formula, case, functional, remark, "log₁₀ of the equilibrium fractional surface coverage of the undissociated molecule at 250 °C, reactions excluded"
monoclinic HfO2(001) after amination to coverages of 3.8 nm⁻² bridging NH2 and 3.8 nm⁻² bridging OH, "HfCl4 adsorbed on a full inhibitor layer of aniline (bound by aniline + NH2* → C6H6N* + NH3; 3.8 per nm²), less one molecule per cell,, 1.06 nm² periodic slab, gas held at 10 Pa", transition-state theory on rev-vdW-DF2//r2SCAN+rVV10, not checked against measurements; the slab has a lower form; with estimated vibrations, -0.2